DFT results

compound  space group  case  method  remark  result
hexagonal Ti4AgC3  P63/mmc  -  r2SCAN+rVV10  -  density of states within about 0.4 eV of the Fermi level 0.427 states/eV per atom
tetragonal ZrPtIn5  P4/mmm  -  mBEEF  -  density of states within about 0.4 eV of the Fermi level 0.420 states/eV per atom
Ni2Si  Pmmn  -  r2SCAN+rVV10  -  density of states within about 0.2 eV of the Fermi level 0.378 states/eV per atom
rhombohedral Ti3InS6  R-3  neutral titanium vacancy (site 1 of 2), 40-atom cell  r2SCAN  doubtful  density of states within about 0.4 eV of the Fermi level 0.259 states/eV per atom
Ca2YAu3  Cmmm  (010) surface, 15.2 Å film  HSE06  -  density of states within about 0.2 eV of the Fermi level 0.572 states/eV per atom
monoclinic Cu2AlS3  Cc  silicon replacing aluminum, 1 in 6  r2SCAN  -  density of states within about 0.4 eV of the Fermi level 0.476 states/eV per atom
tetragonal Y5AgIn4  P4/mmm  -  HSE06  -  calculated band gap 0.00 eV
Ti5Ge2Sb  I4/mcm  neutral Sb-on-Ge antisite, 32-atom cell, from the pure elements  r2SCAN  -  formation energy 0.69 eV
orthorhombic dinickel boride (001) surface  Pnma  9.3 Å film  LDA  -  density of states within about 0.2 eV of the Fermi level 0.559 states/eV per atom
tetragonal TiPtNiZn (100) surface  I-4m2  5.7 Å film  HSE06  -  density of states within about 0.2 eV of the Fermi level 0.488 states/eV per atom
tetragonal FeRuCo4Ga8  P4/mmm  -  PET-OMat-S (machine-learned potential)  -  bulk modulus 150 GPa
CsRhSe2  R3m  (11-20) surface, 7.8 Å film  MS-PBEl  -  ionization potential 3.04 eV
hexagonal Sc4CuC2Sb  P-6m2  germanium replacing antimony, 1 in 4  HSE06  doubtful: the cells may differ in a second way, such as a distortion that only some of them made, so their differences needn't come from the stated change  substitution energy 0.26 eV
orthorhombic Ba3Sr2Ca  Cmmm  -  HSE06  -  calculated band gap 0.00 eV
orthorhombic YCuO3 (100) surface  Pnma  6.2 Å film  MACE-MPA-0 (machine-learned potential)  -  surface energy 0.91 J/m²
tetragonal TiZr2Ga2  P4/mbm  -  r2SCAN  -  density of states within about 0.4 eV of the Fermi level 0.586 states/eV per atom; spin polarisation near the Fermi level 7.86 %; shear modulus (Hill average) 80.49 GPa; Young's modulus (Hill average) 197.4 GPa; elastic constant C11 210.9 GPa; elastic constant C12 65.14 GPa